First-principles data

According to r2SCAN ΔSCF on r2SCAN+rVV10 geometries, a Zr atom (in Cl3Zr; bonded to 3 Cl, and to 2 O of the surface) of the adsorbed product of the step O-H* + ZrCl4 → O-ZrCl3* + HCl on hydroxyl-terminated wurtzite ZnO(0001) with bridging OH at a surface density of 5.6 nm⁻² (coverage = 0.92/nm2) (remark: not checked against measurements; the slab has an unscreened polarization field; the product may have lower forms; less sure for a transition metal in a compound) has an initial-state part of the Zr 3d5/2 shift (relative to Zr bonded to 4 Cl in gaseous ZrCl4) of -3.57 eV.